Computed values

crystal	space group	functional	shear modulus [GPa]	Young's modulus [GPa]
HfTi2N	Cmmm	r2SCAN meta-GGA	102	252
calcium-ferrite-type NaFeSnO4	-	r²SCAN+U	74	187
Mg4O(AsO4)2	P21/c	r2SCAN meta-GGA	54	136
W7Mo5	Cmmm	r2SCAN meta-GGA	146	378
Y5TiN4	C2/m	r2SCAN meta-GGA	73	179
CuAl8	I4/mmm	r2SCAN meta-GGA	52	132
V3GaN	Cmcm	GGA-PBEsol	91	238
TiSe (titanium monoselenide)	P-6m2	r2SCAN meta-GGA	86	209
Nb5Mo	C2/m	r²SCAN+rVV10	33	93
Pb15Zr16VO48	P1	r2SCAN meta-GGA	58	148
Ti3GaC2 MAX phase	-	GGA-PBEsol	134	320
CoCrO4 (cobalt chromate)	Cmcm	r²SCAN+U	47	117
Na3SnSb3	Cm	r²SCAN+rVV10	12	31
Ba3Y4O9	R-3	r²SCAN+rVV10	52	135
Y2Ni16Zn	R3m	r2SCAN meta-GGA	81	210
CdGeSbAs	Cc	r²SCAN+rVV10	26	68